Computed values

When an extra Mg atom in amorphous SiOₓ with x = 1.5 (charge state q = 0, arithmetic mean over cells) is calculated with HSE06 on r2SCAN geometries (remark: not checked against measurements; the glass is a bond-switching model; charge or spin leaves the guest in some cells; an electronic state is unsure; a lower path may be missing), the energy barrier to migrate 10 Å from the most stable site is 2.69 eV.
We ran PBEsol on r2SCAN geometries on an extra Li atom in amorphous WO3 (charge +1, mean over cells) (remark: not checked against measurements; a learned potential made the glass) and found that its energy barrier to migrate 10 Å from the most stable site is 0.86 eV.
When interstitial Al in amorphous Ga2O3 (charge state q = +1, arithmetic mean over cells) is calculated with r2SCAN+rVV10 on r2SCAN geometries (remark: not checked against measurements; a learned potential made the glass; charge or spin leaves the guest in some cells; a lower path may be missing), the energy barrier to migrate 10 Å from the most stable site is 3.45 eV.
We ran r2SCAN on an extra Li atom in amorphous SiO2 (charge +1, mean over cells) (remark: this method missed its lab check; a learned potential made the glass) and found that its energy barrier to migrate 10 Å from the most stable site is 0.59 eV.
When interstitial Ba in amorphous InGaZnO4 (charge state q = +2, arithmetic mean over cells) is calculated with HSE06 on r2SCAN geometries (remark: not checked against measurements; a learned potential made the glass; a lower path may be missing), the energy barrier to migrate 10 Å from the most stable site is 4.26 eV.
When an extra Ir atom in fluorosilicate glass (SiOF) with 7% F (charge 0, mean over cells) is calculated with DD-PBE0 on r2SCAN geometries (remark: not checked against measurements; the glass is a bond-switching model), the energy barrier to migrate 10 Å from the most stable site is 2.10 eV.
When an extra K atom in amorphous AlN (charge +1, mean over cells) is calculated with r2SCAN (remark: not checked against measurements; a learned potential made the glass; a lower path may be missing), the energy barrier to migrate 10 Å from the most stable site is 4.52 eV.
We ran r2SCAN+rVV10 on r2SCAN geometries on an extra Ru atom in amorphous Si2N2O (charge 0, mean over cells) (remark: not checked against measurements; a learned potential made the glass; the guest binds to a flaw of the glass in some cells) and found that its energy barrier to migrate 10 Å from the most stable site is 3.01 eV.
We ran r2SCAN+rVV10 on r2SCAN geometries on interstitial Li in amorphous Si4O5N2 (charge state q = +1, arithmetic mean over cells) (remark: not checked against measurements; a learned potential made the glass) and found that its energy barrier to migrate 10 Å from the most stable site is 0.70 eV.
We ran PBEsol on r2SCAN geometries on interstitial Pb in amorphous Si3N4 (charge state q = 0, arithmetic mean over cells) (remark: not checked against measurements; a learned potential made the glass; the guest binds to a flaw of the glass in some cells; a lower path may be missing) and found that its energy barrier to migrate 10 Å from the most stable site is 6.66 eV.
We ran DD-PBE0 on r2SCAN geometries on an extra Y atom in amorphous InGaZnO4 (charge +3, mean over cells) (remark: not checked against measurements; a learned potential made the glass) and found that its energy barrier to migrate 10 Å from the most stable site is 3.49 eV.
When interstitial Y in amorphous Al2O3 (charge state q = +3, arithmetic mean over cells) is calculated with PBEsol on r2SCAN geometries (remark: not checked against measurements; a learned potential made the glass; a lower path may be missing), the energy barrier to migrate 10 Å from the most stable site is 4.67 eV.